rhombohedral CoIrTe6 in R-3, rhombohedral by DFT-r2SCAN -> λ at the reflectance dip 430 nm, reflectivity at the dip 56 %
Ca2La5Y in I4/mmm by DFT-r2SCAN -> average Bader charge of Ca 0.83 e, average Bader charge of La -0.39 e, average Bader charge of Y 0.27 e